DFT results

MoSi2-type PdZr₂ (I4/mmm, tetragonal), (001)-oriented surface by r2SCAN+rVV10 => workfunction 4.37 eV
rhombohedral CaOSc₂ (R3̄m, rhombohedral), (101̄4)-oriented surface by r2SCAN meta-GGA => workfunction 3.09 eV
hexagonal AlN₃Ti₂V₂ (P6₃/mmc, hexagonal), (101̄2)-oriented surface by r2SCAN meta-GGA => workfunction 3.37 eV
tetragonal Ir₃MoTi₄ (I4/mmm, tetragonal), (112)-oriented surface by r2SCAN meta-GGA => workfunction 3.86 eV
Sc6Zr2N (C2/c), (100) surface by r2SCAN meta-GGA => workfunction 3.96 eV
orthorhombic CGaZr₃ (Cmcm, orthorhombic), (011)-oriented surface by r2SCAN meta-GGA => workfunction 3.57 eV
hexagonal Ho₂Ir₃Ru (P6₃/mmc, hexagonal), (101̄0)-oriented surface by r2SCAN meta-GGA => workfunction 3.35 eV
rhombohedral S₂Se₃Y₆ (R3̄m, rhombohedral), (0001)-oriented surface by r2SCAN meta-GGA => workfunction 3.87 eV
Dy2Ir2Sn (C2/c), (101) surface by r2SCAN meta-GGA => workfunction 3.76 eV
trigonal GeSiTe₃ (P3̄1m, trigonal), (0001)-oriented surface by r2SCAN meta-GGA => workfunction 5.12 eV
ZrCu4Ag (F-43m), (100) surface by GGA-PBEsol => workfunction 4.59 eV
rhombohedral MoV₇ (R3̄m, rhombohedral), (022̄1)-oriented surface by r2SCAN meta-GGA => workfunction 3.74 eV